Crystal  Symmetry  System  Method  Remark  Result
tetragonal Ta2Se  P4/nmm, no. 129  Y_Ta (14-fold site), 1/16 substitution  HSE12s  -  density of states within about 0.4 eV of the Fermi level 0.432 states/eV per atom
orthorhombic InGaSbBi  I2_12_12_1, no. 24  -  DFT-r2SCAN  -  density of states within about 0.4 eV of the Fermi level 0.061 states/eV per atom; energy of mixing from In2SbBi and Ga2SbBi in the I-42d structure 16.40 meV/atom
Zn4Al3  P63/m  -  MS2  -  density of states within about 0.4 eV of the Fermi level 0.353 states/eV per atom
tetragonal LaMn2BSi2  P4/mmm, no. 123  -  DFT-PBEsol  -  density of states within about 0.4 eV of the Fermi level 0.620 states/eV per atom; spin polarisation near the Fermi level -15.58 %; largest spin moment on one atom 0.508 μB
trigonal ZrNb2Si2C5  P3m1, no. 156  Al_Si (site 2 of 2), 1/8 substitution  OFR2  -  density of states within about 0.4 eV of the Fermi level 0.260 states/eV per atom
tetragonal Mg3HfNi4  P4/mmm, no. 123  H_i^{0}, 32-atom host supercell  DFT (LDA)  -  density of states within about 0.4 eV of the Fermi level 0.580 states/eV per atom
triclinic La8SiGeP4Se2  P-1, no. 2  -  DFT-PBEsol  -  density of states within about 0.4 eV of the Fermi level 0.358 states/eV per atom; energy of mixing from La4GeP2Se and La4SiP2Se in the P-1 structure -0.767 meV/atom
tetragonal Ti4Fe3Pd  P4/mmm, no. 123  V_Fe^{0} (site 2 of 3), 32-atom host supercell  r2SCAN+rVV10  doubtful  density of states within about 0.4 eV of the Fermi level 0.729 states/eV per atom; spin polarisation near the Fermi level -7.79 %; net spin moment of the cell 3.641 μB; largest spin moment on one atom 2.003 μB
tetragonal Nb2MoSi2  P4/mbm, no. 127  C_i^{0}, 30-atom host supercell  DFT-PBEsol  -  density of states within about 0.4 eV of the Fermi level 0.662 states/eV per atom
HoCr6Ge6  P6/mmm  Si substituting for Ge (site 2 of 3), 16.7% Si  BEEF-vdW  -  density of states within about 0.4 eV of the Fermi level 0.969 states/eV per atom; spin polarisation near the Fermi level -20.51 %; net spin moment of the cell 3.837 μB; largest spin moment on one atom 3.544 μB
NbVC  C2/m  -  r2SCAN+SOC  -  density of states within about 0.4 eV of the Fermi level 0.527 states/eV per atom
Si7C  Pm  Mg substituting for Si (site 2 of 7), 1 in 28  DFT-PBEsol  -  density of states within about 0.4 eV of the Fermi level 0.145 states/eV per atom
orthorhombic Zr2CuP  Amm2, no. 38  Ag_Cu, 1/7 substitution  DFT-HSE06  -  density of states within about 0.4 eV of the Fermi level 0.446 states/eV per atom
Ca2MgAu3Al4  P-4m2  neutral H interstitial, 30-atom cell  r2SCAN+D3(BJ)  -  density of states within about 0.4 eV of the Fermi level 0.434 states/eV per atom
orthorhombic FePd2Ni5  Pbam, no. 55  -  DFT-r2SCAN  -  density of states within about 0.4 eV of the Fermi level 0.880 states/eV per atom; spin polarisation near the Fermi level -68.04 %; largest spin moment on one atom 3.228 μB
tetragonal TaMoN  P4/nmm, no. 129  Ag_Ta, 1/8 substitution  DFT-HSE06  -  density of states within about 0.4 eV of the Fermi level 0.223 states/eV per atom
tetragonal YC2  I4/mmm  -  r2SCAN+SOC  -  density of states within about 0.4 eV of the Fermi level 0.241 states/eV per atom
hexagonal TiMo3Se8  P-6m2, no. 187  Ti_i^{0}, 36-atom host supercell  HSE06+D3(BJ)  doubtful: the cells may differ in a second way, such as a distortion that only some of them made, so their differences needn't come from the stated change  density of states within about 0.4 eV of the Fermi level 0.275 states/eV per atom
tetragonal CaGa3Al  I4mm, no. 107  -  r2SCAN+D3(BJ)  -  density of states within about 0.4 eV of the Fermi level 0.217 states/eV per atom
orthorhombic Ti4SnN2O  Amm2, no. 38  -  DFT-HSE06  -  density of states within about 0.4 eV of the Fermi level 0.398 states/eV per atom
orthorhombic Y4Co3Ga  Pmm2, no. 25  -  AM05  -  density of states within about 0.4 eV of the Fermi level 1.041 states/eV per atom; spin polarisation near the Fermi level -15.49 %; largest spin moment on one atom 0.674 μB
chromium aluminum carbide MAX phase  -  -  TM  -  density of states within about 0.4 eV of the Fermi level 0.835 states/eV per atom
AgAl5  P4/mmm  Ga substituting for Al (site 1 of 3), 1 in 20  AM05  -  density of states within about 0.4 eV of the Fermi level 0.369 states/eV per atom
Nb2SC MAX phase  -  He_i^{0}, 32-atom host supercell  DFT-PBEsol  -  density of states within about 0.4 eV of the Fermi level 0.437 states/eV per atom